Compound	Symmetry	Case	Method	Result
PtPdSi2	Pmc21	-	r²SCAN	N(E) within ~0.2 eV of EF 0.234 states/eV per atom
Heusler FeCo2Ga	-	biaxially strained by +1.6% in the (001) plane	r²SCAN	N(E) within ~0.2 eV of EF 0.426 states/eV per atom; average vF 4.651 10⁵ m/s; degree of spin polarisation around EF -13.88 %; largest atomic spin magnetic moment 2.927 μ_B; elastic strain energy 4.622 meV per atom; mean in-plane stress σ∥ (positive = tensile) 3.936 GPa